Task: estimate the rev-vdW-DF2 result for a 2D sheet of SiC (P-6m2) (2 ML) (remark: doubtful).
Answer: CBM depth below vacuum 3.38 eV
As measured, SiC (6H, P63mc) has an electron affinity of 3.45 eV.

Task: estimate the LDA result for the (11-20) surface of GaAlNP (P3m1) (7.0 Å film).
Answer: CBM depth below vacuum 4.02 eV

Task: estimate the revPBE+D3(BJ) result for a 2D sheet of MgSbSe3.
Answer: CBM depth below vacuum 5.16 eV

Q: What does LDA give for a (10-10)-oriented α-Na2MgPb surface (4.5-Å-thick slab)?
A: The CBM depth below vacuum is 2.29 eV.

Q: What does PBEsol give for a (11-20)-oriented HgZnSSe surface (R3m) (4.1-Å-thick slab)?
A: The CBM depth below vacuum is 3.99 eV.

Q: What does RPBE give for a (100)-oriented In2TeS surface (Pmn21) (8.4-Å-thick slab)?
A: The CBM depth below vacuum is 4.40 eV.

Task: estimate the PBEsol result for a neutral arsenic-site vacancy in a sheet of BAs (32-atom host supercell).
Answer: CBM depth below vacuum 4.81 eV

Task: estimate the LDA result for the (11-20) surface of In2GaAlSb4 (P3m1) (6.7 Å film).
Answer: CBM depth below vacuum 4.46 eV

Q: What does PBE give for a (100)-oriented SiGe surface (Pnma) (9.8 Å layer with hydrogen surface passivation)?
A: The CBM depth below vacuum is 3.81 eV.

Q: What does PBEsol give for a (10-10)-oriented wurtzite ZnS surface (P63mc) (9.8-Å-thick slab)?
A: The CBM depth below vacuum is 3.68 eV.
Measurements on ZnS (cubic, F-43m) find an electron affinity of 3.9 eV (298 K).

Q: What does r2SCAN give for a (0001)-oriented Sn surface (P63/mmc) (15.1 Å layer with hydrogen surface passivation)?
A: The CBM depth below vacuum is 4.42 eV.

Task: estimate the PBE+D3(BJ) result for a (11-20)-oriented InAlNSb surface (R3m) (3.9-Å-thick slab).
Answer: CBM depth below vacuum 3.73 eV